DFT results

crystal  symmetry  method  current spin polarization [%]  v_F (rms) [10⁵ m/s]  min. plasma freq. over all directions [eV]  resistivity × mean free path (ρλ) [10⁻¹⁶ Ω m²]  ρλ along the best axis [10⁻¹⁶ Ω m²]  resistivity–mean free path product along the least favorable axis [10⁻¹⁶ Ω m²]
Fe3GeTe2  P63/mmc  r²SCAN+rVV10  66  4.62  2.11  22.5  17.4  53.7